PBEsol predicts that La₄Zn₂O(001) (I4/mmm) (thickness t = 7.3 Å) has a density of states N(E) averaged over approximately E_F ± 0.2 eV of 0.895 states/eV per atom.
r2SCAN+D3(BJ) gives Ta₂WVS₈ (Pmm2) a density of states N(E) averaged over approximately E_F ± 0.4 eV of 0.294 states/eV per atom, a spin polarisation near the Fermi level of -9.90 % and a max. atomic spin moment m_s of 1.416 Bohr magnetons.
r2SCAN+rVV10 gives V substituting for Ge in Ge2As2Te5 (P-3m1) (1 in 8) an a-axis length of 4.102 Å, a lattice constant c of 16.82 Å, an avg. dopant–NN distance (6 neighbors) of 2.832 Å and an atomic volume change ΔΩ/Ω_0 of -0.636 %.
r2SCAN+D3(BJ)-ATM gives the (010) surface of Ti3Se (Cmcm) (4.7 Å film) a surface energy σ of 2.26 J m-2.
rVV10 gives I substituting for Te (site 2 of 2) in BiTe2Br4 (P-1) (1 in 8) a ΔE_sub of 0.04 eV.
PBEsol predicts that Bi₂SSe₂(010) (Pnma) (thickness t = 8.1 Å) has a calculated E_g^dir of 1.364 eV.
PBEsol predicts that Mg₈Au₃Bi₂(010) (Cmmm) (thickness t = 21.9 Å) has a workfunction of 4.33 eV.
r2SCAN+SOC predicts that In_Cu in Ca₂CuO₃ (Immm) (1 out of 5) has a density of states N(E) averaged over approximately E_F ± 0.4 eV of 0.161 states/eV per atom.
MACE-MPA-0 (machine-learned potential) gives Ta₅Ru₃ (P4/mmm) (remark: without LO-TO splitting) a highest optical phonon frequency at Γ of 178 cm-1.
optB88-vdW gives P_O (site 3 of 3) in MgY₂HfO₆ (P2₁/c) (1 out of 24) (remark: doubtful: it includes the strain energy of another functional's geometry) a ΔE_sub of 8.47 eV.
HISS predicts that a (110) film of HfTiMoNi (about 9 Å thick) has a workfunction of 4.38 eV.
r2SCAN predicts that Ti3Cu2Ga (P4/mmm) has an a-axis length of 2.810 Å, a lattice constant c of 11.05 Å, a ρ_calc of 6.483 g/cc, a mean NN distance of 2.693 Å and a shortest interatomic distance d_min of 2.669 Å.
PET-OMat-S (machine-learned potential) gives CaFeIrP₂ (I-4m2) (remark: without LO-TO splitting) a highest optical phonon frequency at Γ of 383 cm-1.
LDA gives neutral V_Cr in YCrO₄F (C2/m) (28-atom supercell, referenced to the pure elements) (remark: doubtful: it includes the strain energy of another functional's geometry) a formation energy of 10.22 eV.
r2SCAN+D3(BJ) gives AsP₃ (Cm) an a-axis length of 10.83 Å, a b lattice parameter of 3.347 Å, a lattice constant c of 5.795 Å, a ρ_calc of 3.138 g/cc, a mean NN distance of 2.274 Å and a β angle of the conventional unit cell of 122.3 °.
HSE06 predicts that WTi₂VO₈(100) (Cmmm) (thickness t = 9.8 Å) (remark: not the ground state) has an electron affinity (EA) of 4.89 eV.